Computed values

Calculations on LaRuGe in P4/nmm (crystal structure from r2SCAN) with DFT-HSE06 yield a Sharvin conductance per unit area through the (001) plane of 0.490 ×10¹⁵ S/m², a Sharvin conductance per unit area through the (100) plane of 0.403 ×10¹⁵ S/m², a Sharvin conductance per unit area through the (110) plane of 0.420 ×10¹⁵ S/m², a Sharvin conductance per unit area through the (101) plane of 0.460 ×10¹⁵ S/m² and a Sharvin conductance per unit area through the (111) plane of 0.444 ×10¹⁵ S/m².

Calculations on Mg2Hg in Pnma (crystal structure from r2SCAN, cell edges b, a, c in order of increasing length) with DFT-HSE06 yield a Sharvin conductance per unit area through the (111) plane of 0.601 ×10¹⁵ S/m².

Calculations on D022 TaPd3 in I4/mmm (r2SCAN structure) with DFT-PBEsol yield a Sharvin conductance per unit area through the (001) plane of 0.453 ×10¹⁵ S/m², a Sharvin conductance per unit area through the (100) plane of 0.500 ×10¹⁵ S/m², a Sharvin conductance per unit area through the (110) plane of 0.539 ×10¹⁵ S/m², a Sharvin conductance per unit area through the (101) plane of 0.488 ×10¹⁵ S/m² and a Sharvin conductance per unit area through the (111) plane of 0.528 ×10¹⁵ S/m².

With r2SCAN with spin–orbit coupling, we obtain for LaRu2P2 in I4/mmm (crystal structure from r2SCAN) a Sharvin conductance per unit area through the (001) plane of 0.669 ×10¹⁵ S/m², a Sharvin conductance per unit area through the (100) plane of 0.436 ×10¹⁵ S/m², a Sharvin conductance per unit area through the (110) plane of 0.428 ×10¹⁵ S/m², a Sharvin conductance per unit area through the (101) plane of 0.500 ×10¹⁵ S/m² and a Sharvin conductance per unit area through the (111) plane of 0.466 ×10¹⁵ S/m².

Calculations on Mo2CoB2 in Immm with r2SCAN with spin–orbit coupling (remark: not checked against measurements) yield a Sharvin conductance per unit area through the (111) plane of 0.718 ×10¹⁵ S/m² and a mean ballistic G/A, averaged over all planes of 0.702 ×10¹⁵ S/m².

With DFT-HSE06, we obtain for V in Im-3m (r2SCAN structure) a Sharvin conductance per unit area through the (001) plane of 2.16 ×10¹⁵ S/m², a Sharvin conductance per unit area through the (110) plane of 2.06 ×10¹⁵ S/m² and a Sharvin conductance per unit area through the (111) plane of 2.06 ×10¹⁵ S/m².

Calculations on RuSb in Pnma (r2SCAN structure, axes b < a < c) with DFT-r2SCAN yield a Sharvin conductance per unit area through the (111) plane of 0.664 ×10¹⁵ S/m².

With DFT-HSE06, we obtain for YBi2Cu2O4Se2 in I4/mmm (r2SCAN structure) a Sharvin conductance per unit area through the (001) plane of 0.0196 ×10¹⁵ S/m², a Sharvin conductance per unit area through the (100) plane of 0.204 ×10¹⁵ S/m², a Sharvin conductance per unit area through the (110) plane of 0.192 ×10¹⁵ S/m², a Sharvin conductance per unit area through the (101) plane of 0.201 ×10¹⁵ S/m² and a Sharvin conductance per unit area through the (111) plane of 0.191 ×10¹⁵ S/m².

Calculations on Lu3Ir in Pnma (r²SCAN meta-GGA geometry, axes labelled b, a, c from longest to shortest) with r2SCAN with spin–orbit coupling yield a Sharvin conductance per unit area through the (001) plane of 0.193 ×10¹⁵ S/m², a Sharvin conductance per unit area through the (100) plane of 0.179 ×10¹⁵ S/m², a Sharvin conductance per unit area through the (010) plane of 0.194 ×10¹⁵ S/m², a Sharvin conductance per unit area through the (110) plane of 0.185 ×10¹⁵ S/m², a Sharvin conductance per unit area through the (101) plane of 0.183 ×10¹⁵ S/m² and a Sharvin conductance per unit area through the (011) plane of 0.197 ×10¹⁵ S/m².

Calculations on B2 LaMg in Pm-3m (crystal structure from r2SCAN) with LAK yield a Sharvin conductance per unit area through the (001) plane of 0.405 ×10¹⁵ S/m², a Sharvin conductance per unit area through the (110) plane of 0.473 ×10¹⁵ S/m² and a Sharvin conductance per unit area through the (111) plane of 0.502 ×10¹⁵ S/m².

Calculations on D022 Al3Nb in I4/mmm (r2SCAN structure) with DFT-r2SCAN yield a Sharvin conductance per unit area through the (001) plane of 0.101 ×10¹⁵ S/m², a Sharvin conductance per unit area through the (100) plane of 0.0874 ×10¹⁵ S/m², a Sharvin conductance per unit area through the (110) plane of 0.0857 ×10¹⁵ S/m², a Sharvin conductance per unit area through the (101) plane of 0.0948 ×10¹⁵ S/m² and a Sharvin conductance per unit area through the (111) plane of 0.0911 ×10¹⁵ S/m².

Calculations on CaPd2Si2 in I4/mmm (crystal structure from r2SCAN) with r2SCAN with spin–orbit coupling yield a Sharvin conductance per unit area through the (001) plane of 0.611 ×10¹⁵ S/m², a Sharvin conductance per unit area through the (100) plane of 0.675 ×10¹⁵ S/m², a Sharvin conductance per unit area through the (110) plane of 0.661 ×10¹⁵ S/m², a Sharvin conductance per unit area through the (101) plane of 0.677 ×10¹⁵ S/m² and a Sharvin conductance per unit area through the (111) plane of 0.674 ×10¹⁵ S/m².

Calculations on Ni3B in Pnma (r²SCAN meta-GGA geometry, axes labelled b, a, c from longest to shortest) with DFT-r2SCAN yield a Sharvin conductance per unit area through the (111) plane of 0.711 ×10¹⁵ S/m².

Calculations on CrB-type ScSi in Cmcm with r2SCAN with spin–orbit coupling (remark: not checked against measurements) yield a Sharvin conductance per unit area through the (001) plane of 0.821 ×10¹⁵ S/m², a Sharvin conductance per unit area through the (100) plane of 0.251 ×10¹⁵ S/m², a Sharvin conductance per unit area through the (010) plane of 0.322 ×10¹⁵ S/m², a Sharvin conductance per unit area through the (110) plane of 0.270 ×10¹⁵ S/m², a Sharvin conductance per unit area through the (101) plane of 0.630 ×10¹⁵ S/m² and a Sharvin conductance per unit area through the (011) plane of 0.775 ×10¹⁵ S/m².

With DFT-PBEsol, we obtain for TaReSi in Ima2 (r2SCAN structure, axes c < a < b) a Sharvin conductance per unit area through the (111) plane of 0.172 ×10¹⁵ S/m².

With DFT-r2SCAN, we obtain for Ba2Pd in Pnma (crystal structure from r2SCAN, cell edges b, a, c in order of increasing length) a Sharvin conductance per unit area through the (001) plane of 0.147 ×10¹⁵ S/m², a Sharvin conductance per unit area through the (100) plane of 0.255 ×10¹⁵ S/m², a Sharvin conductance per unit area through the (010) plane of 0.238 ×10¹⁵ S/m², a Sharvin conductance per unit area through the (110) plane of 0.257 ×10¹⁵ S/m², a Sharvin conductance per unit area through the (101) plane of 0.230 ×10¹⁵ S/m² and a Sharvin conductance per unit area through the (011) plane of 0.221 ×10¹⁵ S/m².

With DFT-HSE06, we obtain for SrPtGe3 in I4mm (crystal structure from r2SCAN) a Sharvin conductance per unit area through the (001) plane of 0.359 ×10¹⁵ S/m², a Sharvin conductance per unit area through the (100) plane of 0.447 ×10¹⁵ S/m², a Sharvin conductance per unit area through the (110) plane of 0.443 ×10¹⁵ S/m², a Sharvin conductance per unit area through the (101) plane of 0.442 ×10¹⁵ S/m² and a Sharvin conductance per unit area through the (111) plane of 0.440 ×10¹⁵ S/m².

Calculations on CaCu5-type SrCu5 (crystal structure from r2SCAN) with DFT-PBEsol yield a Sharvin conductance per unit area through the (0001) plane of 0.843 ×10¹⁵ S/m², a Sharvin conductance per unit area through the (10-10) plane of 0.582 ×10¹⁵ S/m², a Sharvin conductance per unit area through the (11-20) plane of 0.608 ×10¹⁵ S/m² and a Sharvin conductance per unit area through the (10-11) plane of 0.802 ×10¹⁵ S/m².

Calculations on 2H Cu3Al martensite (r2SCAN-optimized geometry with lattice parameters a < c < b) with LAK yield a Sharvin conductance per unit area through the (111) plane of 0.970 ×10¹⁵ S/m².

With DFT-HSE06, we obtain for RbAu3Ga2 in Pnma (r2SCAN-optimized geometry with lattice parameters b < c < a) a Sharvin conductance per unit area through the (111) plane of 0.273 ×10¹⁵ S/m².

With DFT-HSE06, we obtain for ZrGa2-type Al2Ti (a < b setting) (remark: not checked against measurements) a Sharvin conductance per unit area through the (111) plane of 0.414 ×10¹⁵ S/m² and a mean ballistic G/A, averaged over all planes of 0.401 ×10¹⁵ S/m².

Calculations on MnP-type IrSi (crystal structure from r2SCAN, cell edges b, a, c in order of increasing length) with DFT-PBEsol (remark: the lattice has imaginary phonons at 295 K in one or more functionals) yield a Sharvin conductance per unit area through the (001) plane of 0.331 ×10¹⁵ S/m², a Sharvin conductance per unit area through the (100) plane of 0.203 ×10¹⁵ S/m², a Sharvin conductance per unit area through the (010) plane of 0.702 ×10¹⁵ S/m², a Sharvin conductance per unit area through the (110) plane of 0.614 ×10¹⁵ S/m², a Sharvin conductance per unit area through the (101) plane of 0.258 ×10¹⁵ S/m² and a Sharvin conductance per unit area through the (011) plane of 0.652 ×10¹⁵ S/m².

Calculations on Hf2CuSb3 in P-4m2 (r2SCAN structure) with DFT-r2SCAN yield a Sharvin conductance per unit area through the (001) plane of 0.251 ×10¹⁵ S/m², a Sharvin conductance per unit area through the (100) plane of 0.489 ×10¹⁵ S/m², a Sharvin conductance per unit area through the (110) plane of 0.454 ×10¹⁵ S/m², a Sharvin conductance per unit area through the (101) plane of 0.461 ×10¹⁵ S/m² and a Sharvin conductance per unit area through the (111) plane of 0.444 ×10¹⁵ S/m².

With DFT-HSE06, we obtain for SrIr2B2 in Fddd (r²SCAN geometry, a < b < c setting) a Sharvin conductance per unit area through the (001) plane of 0.0839 ×10¹⁵ S/m², a Sharvin conductance per unit area through the (100) plane of 0.136 ×10¹⁵ S/m², a Sharvin conductance per unit area through the (010) plane of 0.171 ×10¹⁵ S/m², a Sharvin conductance per unit area through the (110) plane of 0.149 ×10¹⁵ S/m², a Sharvin conductance per unit area through the (101) plane of 0.136 ×10¹⁵ S/m² and a Sharvin conductance per unit area through the (011) plane of 0.149 ×10¹⁵ S/m².